## Ba2SnTiO6 (Fm-3m), Ta(Sn) defect, 1 in every 4 substituted
DFT (PBE) results
remark: doubtful
computed largest gap near E_F: 2.671 eV

## HfTiO4 (I-4m2), (100) surface, 7.8 Å film
rSCAN results
ionisation energy: 7.2 eV

## Hf5ZrTiN7 (Cm), V(N)⁰ defect (site 5 of 7), vs. pure elements, 42 atoms/cell
DFT (r2SCAN) results
remark: doubtful
defect formation energy: 3.4 eV

## NaLiTaNbO6 (C2)
LAK results
computed band gap: 4.4 eV

## γ-GaSe, 2D sheet, 1-layer-thick film
PBE+D3(BJ) results
E_form: -0.5 eV/atom

## (100)-oriented HfTa4C5 surface (C2/m), film thickness 9.1 Å
DFT (PBEsol) results
mean nearest-neighbour distance: 2.107 Å
slab thickness between the outermost nuclei: 7.946 Å
closest atom–atom distance: 2.010 Å

## defect chalcopyrite HgGa2S4, Al(Hg) defect, 1 in every 5 substituted
DFT (PBE) results
substitution energy: -0.9 eV

## CaSn (Cmcm)
MACE-MPA-0 (machine-learned potential) results
volume per atom: 31 Å3/atom

## Sr3Hf2TaO9 (P4/mmm), N(O) defect (site 2 of 4), 1 in every 18 substituted
MACE-MPA-0 (machine-learned potential) results
substitution energy: 2.7 eV

## HfSi2 (Fddd)
rVV10 results
density of states within about 0.2 eV of the Fermi energy: 0.305 states/eV per atom

## Cu3TaSe4 (P-43m), Te substituting for Se, 1 in 16
DFT (PBEsol) results
lattice parameter a: 5.612 Å
average bond length at the dopant site (4 nearest neighbors): 2.587 Å
change in average atomic volume: 0.953 %

## Mg4PBr5 (P-62m)
GLLB-SC results
computed smallest valence-to-conduction band gap at the same k-point: 4.740 eV

## (11-20)-oriented ScInN2 surface (R-3m), film thickness 4.9 Å
DFT (PBE) results
remark: doubtful: it includes the strain energy of another functional's geometry
surface energy per unit area: 2.2 J/m2

## (111)-oriented L12 MnNi3 surface, film thickness 6.2 Å
DFT (PBE) results
net magnetic moment μ: 1.4 Bohr magnetons per atom

## BiRuAl2O6 (R3)
DFT (PBEsol) results
remark: doubtful
density of states within about 0.4 eV of the Fermi energy: 0.361 states/eV per atom
spin polarization near the Fermi level: -71.17 %

## (001)-oriented Ta3Ge4Si2 surface (C2), film thickness 20.0 Å
optB88-vdW results
density of states within about 0.2 eV of the Fermi energy: 0.546 states/eV per atom

## KAgBr2 (P-3m1)
DFT (PBEsol) results
volume per atom: 28 Å3/atom

## TiSi, (100)-oriented slab, thickness: approx. 10 Å
WC results
work function: 2.7 eV

## (11-20)-oriented Ga3AsSb2 surface (P3m1), film thickness 6.4 Å
DFT (PBEsol) results
computed band gap: 0.2 eV

## Mn2FeCo5 (C2/m)
DFT (PBEsol) results
density of states within about 0.4 eV of the Fermi energy: 1.272 states/eV per atom
spin polarization near the Fermi level: -21.00 %
largest on-site spin moment: 2.614 μB
alloy formation enthalpy from the R-3m parent compounds MnFe3 and MnCo3: -5.733 meV per atom

## quartz (SiO2) (P3_221), (0001) face, film thickness 7.3 Å
DFT (PBEsol) results
mean nearest-neighbour distance: 1.589 Å
slab thickness between the outermost nuclei: 6.441 Å
closest atom–atom distance: 1.524 Å

## Mg4ZnO5 (Immm)
HSE06@PBE results
computed band gap: 5.2 eV

## Sr2ZrTiO6 (I4/m)
DFT (PBE) results
computed smallest valence-to-conduction band gap at the same k-point: 2.662 eV

## MnPtNi6 (Fm-3m), Fe(Mn) defect, 1 in every 4 substituted
SevenNet-l3i5 (machine-learned potential) results
substitution energy: -0.1 eV